Computed values

GaAlSb2 (P-4m2), Cd on Al's site, an ordered alloy by r2SCAN+rVV10 with HSE06 band edges + a hydrogenic model with r2SCAN's band mass (remark: spin-orbit coupling matters here, and is left out; this method missed its lab check) => charge-state transition level (0/−1) referenced to the VBM 0.02 eV, charge-state transition level (0/−1) under the CBM 1.07 eV
180°-twisted heterobilayer of MgCl2 atop SnS2 sliding from the stacking sequence AbC AcB to AbC BaC, registry given bottom first, anions in caps, strained to a shared lattice constant a by rev-vdW-DF2 (remark: not checked against measurements; this method probably binds layers somewhat too strongly) => interlayer binding energy per area in AbC AcB stacking 13.51 meV/Å^2, sliding barrier per cell (AbC AcB start) 11.37 meV per unit cell, interlayer sliding barrier per area (AbC AcB start) 0.979 meV/Å^2, sliding barrier per cell (AbC BaC start) 11.09 meV per unit cell
hydroxylated monoclinic HfO2(-111) surface (2.3 terminal OH/nm², 2.3 bridging OH/nm²), Ga atom (in C2H6GaO; bonded to O and C, and to 2 O of the surface) of the adsorbed product of the step O-GaEt2* + H2O → O-GaEt(OH)* + C2H6 (earlier: GaEt3 binds at O-H and loses Et as C2H6), adsorbate coverage of 0.76 per nm² by r2SCAN ΔSCF on r2SCAN+rVV10 geometries (remark: its lab check passed, but had no case like this; its calibration, in a metal, may not carry over; the product may have lower forms) => Ga 2p3/2 BE (vs. E_vac of the adsorbate-free surface, one-point calibration to experiment) 1122.69 eV
ordered Hf0.5Zr0.5O2 (P21, no. 4), point defect Sc_Zr, atomically ordered alloy, each species in equilibrium with its pure elemental phase by rev-vdW-DF2 with HSE06 band edges (remark: not checked against measurements) => defect formation enthalpy with the Fermi energy at midgap 0.53 eV, defect charge state q (EF at midgap) -1 e
gaseous PBr3, name: phosphorus tribromide by binary-encounter-Bethe (BEB) theory on G0W0 levels//ωB97X-D3(BJ) (remark: not checked against measurements) => electron-impact total ionization cross section (TICS) at 70 eV 16.2 Å², electron-impact total ionization cross section (TICS) at 100 eV 15.0 Å², electron-impact total ionization cross section (TICS) at 200 eV 11.1 Å², electron-impact total ionization cross section (TICS) at 500 eV 6.17 Å², electron-impact total ionization cross section (TICS) at 1000 eV 3.65 Å²
SiO2(101) (α-cristobalite, 4.9 single silanols/nm²), band of the Si-O stretch of O bonded to Hf and Si (mixed with the bend of OH bonded to Hf and Si; one mode per cell) at the reacting site after the step O-HfCl2(OH)* + H2O → O-HfCl(OH)2* + HCl (earlier: HfCl4 binds at O-H and loses Cl as HCl, then H2O replaces the grafted group's Cl with OH, releasing HCl), simulation cell of 1.6 nm² by r2SCAN+rVV10 (remark: such values missed their lab check in r2SCAN+rVV10; the product may have lower forms) => harm. freq. 1021 cm⁻¹
cubic GaAs, point defect Ir_Ga, spin state with total moment 1 μB for defect charge +1 and 2 μB for defect charge 0 by HISS (remark: the spin is unsure; such barriers missed their lab check, and real ones can be far lower) => Eb (Marcus), electron capture, q = +1 1.53 eV, Marcus barrier height for hole trapping at the defect with charge 0 0.21 eV
N2O(ads) → N2(ads) + O(ads) on Rh(111) at an O precoverage of 9.9 nm⁻², A = 1.01 nm² by harmonic transition-state theory on optB88-vdW//rev-vdW-DF2 (remark: the same calculation in rev-vdW-DF2 missed its lab check on clean surfaces' barriers; the barrier may be far too high, as the path may not begin at the reactant's lowest pose; the layer rearranges into a higher form than its reference, and a lower one may exist; the search may have missed a lower arrangement of the layer) => decadic logarithm of the forward rate coefficient in s⁻¹ at 200 °C 0.0, decadic logarithm of the forward rate coefficient in s⁻¹ at 300 °C 1.9, decadic logarithm of the forward rate coefficient in s⁻¹ at 400 °C 3.2, log10 of the unblocked reaction probability per gas-surface encounter at 300 °C (no blocking by the layer) -9.9
the aqueous oxidation of the Ga-P bond of Ga(OH)2(H2O)-PH2 (a cluster model of GaP) by H2O2, 2 further explicit waters, etchant at 1 mol/L, multistep oxidation by ωB97M-V/C-PCM//B3LYP-D4 (remark: this method missed its lab check; includes the metal's uptake of water; the metal may hold too few waters) => G(reactant complex) − G(separated reactants) at 25 °C -11.2 kJ mol⁻¹, ΔG‡(TS1) relative to separated reactants (Ga–O formation + 2 H transfers, 25 °C) 37.3 kJ mol⁻¹, relative Gibbs energy of intermediate 1 (bond intact, new group other than H2O on the metal center, 25 °C, separated reactants = 0) -4.8 kJ mol⁻¹, free energy of the second transition state (2 hydrogen transfers) with respect to the isolated reactants at 25 °C 63.3 kJ mol⁻¹, ΔG(IM2) relative to isolated reactants (bond unbroken, new metal-bound group other than H₂O, T = 25 °C) 7.0 kJ mol⁻¹, Gibbs free energy of the product complex relative to the separated reactants at 25 °C -353.5 kJ mol⁻¹
SiH3CH3 on tetragonal MoSi2(112), Si-terminated, precovered with (CH3)3CN (2.4 nm⁻²), A = 1.65 nm² by RPBE//rev-vdW-DF2 (remark: the same calculation in rev-vdW-DF2 missed its lab check on clean surfaces) => adsorption energy (negative values indicate binding) 0.20 eV
reaction Ti(N(CH3)2)Cp(NH)* + H* → TiCp(NH)* + HN(CH3)2* on N/Ti-terminated TiN(100) by harmonic transition-state theory on rev-vdW-DF2 (remark: this method missed its lab check on barriers; the saddle is only one stage's, and another may be higher; DFT didn't follow the whole path) => log10 of the forward rate constant in site⁻¹ s⁻¹ at 200 °C and unit coverages -2.6, log10 of the forward rate constant in site⁻¹ s⁻¹ at 300 °C and unit coverages 0.2, log10 of the forward rate constant in site⁻¹ s⁻¹ at 400 °C and unit coverages 2.1, log10(k_rev/s⁻¹) at 300 °C, per site at unit coverages 5.8
amorphous Ga-Zn oxide (Ga:Zn = 5:1), O atom (neighbours Ga at 1.81 Å (which has 4 O), Ga at 1.88 Å (4 O), Ga at 1.88 Å (5 O)), defect-free, quenched sample 5, 1 eV broadening, energy scale calibrated to ZnO's measured peak by r2SCAN with a full core hole (remark: not checked against measurements; a learned potential made the glass) => peak photoabsorption cross section in the single-peaked O K-edge spectrum 1.10 Mb
bare tetragonal SrTiO3(001), TiO2-ended, ordered monolayer of the carboxylic acid C19H38O2 (R-COOH → RCOO* + H*, R = octadecyl, H* on a surface anion), areal density 4.95 nm⁻², 3-molecule supercell by BEEF-vdW on rev-vdW-DF2 geometries (remark: this kind of calculation missed its lab check; such changes were mostly too negative) => work function shift ΔΦ on coating (vacuum-level step, excluding band bending) -0.68 eV
the reaction Zr(cyclo[CCHCHCHCH])Cl3* → ZrCl3* + cyclo[CCHCHCHCH]* on Al-terminated D023-ZrAl3(110) by r2SCAN+rVV10//rev-vdW-DF2 (remark: the same calculation in rev-vdW-DF2 missed its lab check) => transition-state energy relative to the adsorbed reactant 1.65 eV
h-BN (P63/mmc), C on N's site next to C on N's site, at the measured lattice, charge +1, spin 1/2, about C2v symmetry, nucleus: N with 3 B at 1.44 Å, 2.59 Å from the atom with the most spin by r2SCAN on HSE06 geometries (remark: in a test radical the isotropic part was over 25% off the all-electron value) => isotropic hyperfine parameter A_iso of ¹⁴N 6.52 MHz, nitrogen-14 anisotropic hyperfine parameter (A∥ − a)/2 5.58 MHz
amorphous GaZnO_x (Ga/Zn = 2/1), O atom (bonded to 2 Ga and 2 Zn; 2.57 Å from the defect) at an O vacancy (charge 0; the missing O was bonded to 2 Ga and 1 Zn; nearest metals Zn at 1.3 Å, Ga at 1.6 Å, Ga at 2.8 Å, Ga at 3.2 Å and Ga at 3.5 Å) by DFT (r2SCAN) (remark: such values missed their lab check; a learned potential made the glass; includes a lasting rearrangement of the glass) => C_Q(¹⁷O) 2.35 MHz, asymmetry ηQ of the quadrupole coupling tensor 0.54